{"compound": "gas-phase dissociative ionization e⁻ + AlMe2Cl → AlMeCl⁺ + CH3 + 2 e⁻", "method": "B2GP-PLYP-D3(BJ)//ωB97X-D3(BJ)", "remark": "not checked against measurements", "0 K thermochemical limit for the reaction [eV]": 10.37}
{"compound": "gas-phase reaction e + As(CF3) → CF3⁺ + As + 2e", "method": "r2SCAN-D4//ωB97X-D3(BJ)", "remark": "not checked against measurements", "0 K thermochemical limit for the reaction [eV]": 11.40}
{"compound": "gas-phase dissociative ionization e⁻ + GeCl2(NEtMe) → GeCl(NEtMe) + Cl⁺ + 2 e⁻", "method": "PBE0-D3(BJ)//ωB97X-D3(BJ)", "remark": "not checked against measurements", "0 K thermochemical limit for the reaction [eV]": 15.08}
{"compound": "gas-phase dissociative ionization e⁻ + pyrazole → C3H3N2⁺ (SMILES C1=C[N]N=C1) + H + 2 e⁻", "method": "PBE0-D3(BJ)//ωB97X-D3(BJ)", "0 K thermochemical limit for the reaction [eV]": 14.01}
{"compound": "the gas-phase dissociative ionization e⁻ + In(allyl)Me → In(allyl) + CH3⁺ + 2 e⁻", "method": "r2SCAN-D4//ωB97X-D3(BJ)", "remark": "not checked against measurements; a structure keeps a stray imaginary mode", "0 K thermochemical limit for the reaction [eV]": 10.87}
{"compound": "the gas-phase dissociative ionization e⁻ + HfCl3(OtBu) → HfCl3 + OtBu⁺ (rearranged) + 2 e⁻", "method": "r2SCAN-D4//ωB97X-D3(BJ)", "remark": "not checked against measurements", "0 K thermochemical limit for the reaction [eV]": 11.29}
{"compound": "gas-phase dissociative ionization e⁻ + TaCl4(OSiMe3) → TaCl4 + OSiMe3⁺ (rearranged) + 2 e⁻", "method": "B2GP-PLYP-D3(BJ)//ωB97X-D3(BJ)", "remark": "not checked against measurements", "0 K thermochemical limit for the reaction [eV]": 11.08}
{"compound": "gas-phase dissociative electron attachment e⁻ + InMe(OtBu) → In(OtBu) + CH3⁻", "method": "ωB97M-V//ωB97X-D3(BJ)", "remark": "not checked against measurements", "0 K thermochemical limit for the reaction [eV]": 0.63}
{"compound": "gas-phase dissociative ionization e⁻ + MoO2(NEt2) → MoO(NEt2) + O⁺ + 2 e⁻", "method": "PBE0-D3(BJ)//ωB97X-D3(BJ)", "remark": "not checked against measurements", "0 K thermochemical limit for the reaction [eV]": 20.24}
{"compound": "gas-phase dissociative ionization e⁻ + In(NHMe) → In + NHMe⁺ (rearranged) + 2 e⁻", "method": "ωB97M-V//ωB97X-D3(BJ)", "remark": "not checked against measurements", "0 K thermochemical limit for the reaction [eV]": 8.61}
{"compound": "gas-phase electron-impact dissociative ionization e + SiHFBrI → SiHFI⁺ + Br + 2e", "method": "PBE0-D3(BJ)//ωB97X-D3(BJ)", "remark": "not checked against measurements", "0 K thermochemical limit for the reaction [eV]": 11.75}
{"compound": "electron-induced loss of a singly charged iodine cation from gas-phase SiClBrI2 leaving neutral SiClBrI and 2 free electrons", "method": "ωB97M-V//ωB97X-D3(BJ)", "remark": "not checked against measurements", "0 K thermochemical limit for the reaction [eV]": 13.25}
{"compound": "gas-phase ion-pair process e⁻ + GeH(CF3) → GeH⁺ + CF3⁻ + e⁻", "method": "r2SCAN-D4//ωB97X-D3(BJ)", "remark": "not checked against measurements", "0 K thermochemical limit for the reaction [eV]": 8.99}
{"compound": "gas-phase electron-impact dissociative ionization Fe(OH)2 + e⁻ → OH⁺ + Fe(OH) + 2e⁻", "method": "ωB97M-V//ωB97X-D3(BJ)", "remark": "not checked against measurements; a ground state's spin is unsure", "0 K thermochemical limit for the reaction [eV]": 17.64}
{"compound": "gas-phase dissociative electron attachment e⁻ + HfCp2Br2 → HfCp2Br + Br⁻", "method": "PBE0-D3(BJ)//ωB97X-D3(BJ)", "remark": "not checked against measurements", "0 K thermochemical limit for the reaction [eV]": 0.66}
{"compound": "electron-induced dipolar dissociation of gaseous TaO2H into H⁻ and TaO2⁺", "method": "r2SCAN-D4//ωB97X-D3(BJ)", "remark": "not checked against measurements", "0 K thermochemical limit for the reaction [eV]": 11.00}
{"compound": "reaction TaF5(C2H4)(g) + e⁻ → TaF5⁻(g) + C2H4⁺(g) + e⁻", "method": "ωB97M-V//ωB97X-D3(BJ)", "remark": "not checked against measurements", "0 K thermochemical limit for the reaction [eV]": 9.50}
{"compound": "gas-phase dissociative electron attachment e⁻ + LaMe2(OH) → LaMe2⁻ + OH", "method": "ωB97M-V//ωB97X-D3(BJ)", "remark": "not checked against measurements", "0 K thermochemical limit for the reaction [eV]": 4.59}
{"compound": "gas-phase negative ion formation via e⁻ + SiCl2(OSiH3) → SiCl(OSiH3)⁻ + Cl", "method": "ωB97M-V//ωB97X-D3(BJ)", "remark": "not checked against measurements", "0 K thermochemical limit for the reaction [eV]": 2.04}
{"compound": "the gas-phase ion-pair formation e⁻ + AlCl(SH) → Al(SH)⁺ + Cl⁻ + e⁻", "method": "PBE0-D3(BJ)//ωB97X-D3(BJ)", "remark": "not checked against measurements", "0 K thermochemical limit for the reaction [eV]": 8.35}
{"compound": "the gas-phase ion-pair formation e⁻ + CoCl2(SMe2) → CoCl(SMe2)⁺ + Cl⁻ + e⁻", "method": "r2SCAN-D4//ωB97X-D3(BJ)", "remark": "not checked against measurements", "0 K thermochemical limit for the reaction [eV]": 7.39}
{"compound": "non-resonant production of the fragment ion pair Sc⁺ + OH⁻ by electron impact on gaseous Sc(OH)", "method": "B2GP-PLYP-D3(BJ)//ωB97X-D3(BJ)", "remark": "not checked against measurements", "0 K thermochemical limit for the reaction [eV]": 9.63}
{"compound": "the gas-phase dissociative ionization e⁻ + SO(OH) → S(OH)⁺ + O + 2 e⁻", "method": "CCSD(T)//ωB97X-D3(BJ)", "remark": "not checked against measurements", "0 K thermochemical limit for the reaction [eV]": 14.32}
{"compound": "gas-phase dissociative ionization e⁻ + Si(NMe2)(OEt) → Si(NMe2)⁺ + OEt + 2 e⁻", "method": "r2SCAN-D4//ωB97X-D3(BJ)", "remark": "not checked against measurements; a structure keeps a stray imaginary mode", "0 K thermochemical limit for the reaction [eV]": 10.86}